Computed values

formula; space group; functional; atomic volume [A^3/atom]
trigonal LiCdScF6; P-31c; r²SCAN; 12.6
orthorhombic PdAu2O4; Cmmm; GGA-PBEsol; 14.6